First-principles data

We ran DFT-r2SCAN on scheelite LuNbO4 and found that its calculated band gap is 4.20 eV.
When InGaSSe (Pmn21) is calculated with DFT-r2SCAN (remark: doubtful: it relaxed to a cell whose proportions differ from the given one's by over 8%), the electron effective mass is 0.42 m_e.
When V2Al (Cmcm) (+1% biaxial strain in the (010) plane) is calculated with DFT-HSE06 (remark: without LO-TO splitting), the highest zone-center phonon is 387 cm-1.
When Mg3Pb3Se5Te (P3m1) is calculated with vdW-DF3-opt1, the calculated band gap is 0.96 eV.